First-principles data

The (10-10) face of Ti2Be3Ge (P6_3/mmc, hexagonal) was studied in DFT-r2SCAN, where its work function φ equals 3.90 eV.
The (100) face of Sc4GaS3 (I4/mmm, tetragonal) was studied in DFT-r2SCAN, where its work function φ equals 3.45 eV.
Within r²SCAN+rVV10, the (105) face of Cu3Au2 (I4/mmm, tetragonal) is found to have a work function φ of 4.91 eV.
Within DFT-r2SCAN, the (116) face of LiGe (I4_1/amd, tetragonal) is found to have a work function φ of 3.05 eV.
The (103) face of Sc3As2S (Immm, orthorhombic) was studied in r²SCAN+rVV10, where its work function φ equals 3.49 eV.
The (010) face of TaAlSi (Cmcm, orthorhombic) was studied in DFT-r2SCAN, where its work function φ equals 4.10 eV.
Within DFT-r2SCAN, the (12-38) face of Ti2W3Re2Os (R-3m, rhombohedral) is found to have a work function φ of 4.12 eV.
Within DFT-r2SCAN, the (121) face of Ni4Pt (I4/m, tetragonal) is found to have a work function φ of 4.93 eV.
The (110) face of MgPd2Ag (I4/mmm, tetragonal) was studied in DFT-r2SCAN, where its work function φ equals 4.20 eV.
The (11-23) face of Tc3H (R-3c, rhombohedral) was studied in DFT-r2SCAN, where its work function φ equals 4.72 eV.
Within DFT-r2SCAN, the (120) face of Sc7Ti2TaN10 (P-1, triclinic) is found to have a work function φ of 2.22 eV.
The (01-14) surface of Mg2ScS3 (P-3m1) was studied in r²SCAN+rVV10, where its work function φ equals 2.62 eV.